Calculated properties

orthorhombic Ba3SSe2 (space group No. 71)
functional: PBEsol+D3(BJ)
remark: doubtful
electron band mass: 0.37 m_0

trigonal Rb2KAlF6 (rubidium potassium aluminum fluoride) (space group No. 164)
functional: r²SCAN
electron band mass: 0.71 m_0

rhombohedral CaCd3ZnTe5 (calcium cadmium zinc telluride) (space group No. 160)
functional: LDA
electron band mass: 0.08 m_0

tetragonal ordered Hg0.5Zn0.5SiP2 (space group No. 82)
functional: r²SCAN+D3(BJ)
remark: doubtful
electron band mass: 0.31 m_0

tetragonal RbKS (rubidium potassium sulfide) (space group No. 131)
functional: r²SCAN
electron band mass: 0.37 m_0

monoclinic Ag4SrPbO4 (silver strontium lead oxide) (space group No. 5)
functional: OFR2
electron band mass: 0.66 m_0

Cu3TaSe3Te (space group R3m)
functional: r²SCAN
electron band mass: 1.03 m_0

triclinic AsSe3S2F (space group No. 1)
functional: LDA
electron band mass: 0.60 m_0

trigonal CsRb2I3 (cesium rubidium iodide) (space group No. 164)
functional: rSCAN
electron band mass: 0.35 m_0

GaAl5P3As3 (space group P3m1)
functional: r²SCAN+SOC
electron band mass: 0.35 m_0

trigonal BeZn5Se6 (beryllium zinc selenide) (space group No. 156)
functional: LDA
electron band mass: 0.11 m_0

rhombohedral ordered Hg0.2Zn0.8S0.2Se0.8 (space group No. 160)
functional: WC
remark: doubtful: the gap is so narrow that the bands may be inverted
electron band mass: 0.06 m_0